Experimentally, CaMoO4 (I41/a) has a bulk modulus of 81.5 GPa (scheelite, 298 K, isothermal, K' fixed at 4, high-pressure X-ray diffraction). With PET-OMAD, Reuss's bound at 300 K, on a structure that the potential relaxed and DFT didn't, we obtain for powellite (calcium molybdate) a bulk modulus B<sub>0</sub> of 74 GPa.